At the rev-vdW-DF2 level, PbS2O8 (space group C2/m, No. 12) (remark: doubtful) shows a direction-averaged hole mass mh (harmonic mean) of 4.980 mₑ. At the GGA-PBEsol level, Mg3HgS3Se (space group Amm2, No. 38) shows a direction-averaged hole mass mh (harmonic mean) of 0.458 mₑ, an isotropic shear modulus μ (Hill approximation) of 16.45 GPa, a VRH-averaged elastic modulus E of 44.92 GPa, a VRH Poisson's ratio of 0.365 and an isotropic aggregate VP of 4.482 km/s. According to HSE06 hybrid DFT, SbIn3S4Te2 (space group Cm) (remark: doubtful) has a direction-averaged hole mass mh (harmonic mean) of 1.191 mₑ. According to optB86b-vdW+U, chalcopyrite CuAlSe2 ((100) in-plane biaxial strain of +3%) has a direction-averaged hole mass mh (harmonic mean) of 0.367 mₑ. At the rVV10 level, CIn4Cl6O (space group R3m, No. 160) (external pressure of 1 GPa) shows a direction-averaged hole mass mh (harmonic mean) of 1.034 mₑ. At the GGA-PBEsol level, Ba2BO3Br (space group P321) (remark: doubtful) shows a direction-averaged hole mass mh (harmonic mean) of 4.863 mₑ. According to r2SCAN meta-GGA, CsKI2O6 (space group Pm, No. 6) (biaxially strained by +1.5% in the (001) plane, cell otherwise fixed) has a direction-averaged hole mass mh (harmonic mean) of 0.911 mₑ, an energy relative to the unstrained structure of 1.140 meV/atom and a direction-averaged in-plane stress σip (positive for tension) of 0.900 GPa. According to r2SCAN+rVV10, YAlTa2O8 (space group P2, No. 3) has a direction-averaged hole mass mh (harmonic mean) of 1.944 mₑ. According to DFT-LDA, Kr (space group P6_3/mmc, No. 194) has a direction-averaged hole mass mh (harmonic mean) of 1.483 mₑ. At the r2SCAN meta-GGA level, ZnGaNO (space group Pca2_1, No. 29) (-3% uniaxial deformation along [100]) shows a direction-averaged hole mass mh (harmonic mean) of 0.505 mₑ, an energy relative to the unstrained structure of 6.766 meV/atom and a σ (uniaxial, tension positive) of -6.065 GPa. According to r2SCAN meta-GGA, InAlGe2O7 (space group C2/m) (remark: doubtful) has a direction-averaged hole mass mh (harmonic mean) of 2.689 mₑ. At the GGA-PBEsol level, Ge3Sn2S2Te3 (space group R3m, No. 160) (remark: doubtful: the gap is so narrow that the bands may be inverted) shows a direction-averaged hole mass mh (harmonic mean) of 0.444 mₑ. According to r2SCAN meta-GGA, K2O8IBr (space group I-4m2, No. 119) has a direction-averaged hole mass mh (harmonic mean) of 3.347 mₑ. At the r2SCAN+D4 level, CH2ClI (space group Pna2_1, No. 33) (external pressure of 2 GPa) shows a direction-averaged hole mass mh (harmonic mean) of 1.674 mₑ. At the GGA-PBEsol level, CdPb2ZnO4 (space group Imm2, No. 44) (external pressure of 2.5 GPa) (remark: doubtful) shows a direction-averaged hole mass mh (harmonic mean) of 1.095 mₑ. At the r2SCAN meta-GGA level, LiGeP (space group R3m) shows a direction-averaged hole mass mh (harmonic mean) of 0.458 mₑ.